First-principles data

wurtzite ZnO (P63mc), Pt on Zn's site, charge -1, 1 unpaired electron, Pt relaxed off the site, no free-carrier scattering, 1e20 defects/cm³ by PBEsol (partly with r2SCAN force constants) + T-matrix and Boltzmann transport (remark: the same calculation in r2SCAN missed its lab check on dopants that give free carriers; leaves out scattering by the defect's spin or reorientation) => average phonon-defect relaxation rate 1/τ at 1.5 THz, mass mismatch only 11 ns⁻¹, average phonon-defect relaxation rate 1/τ at 2 THz, mass mismatch only 94 ns⁻¹, average phonon-defect relaxation rate 1/τ at 3 THz, mass mismatch only 28 ns⁻¹, average phonon-defect relaxation rate 1/τ at 4 THz, mass mismatch only 23 ns⁻¹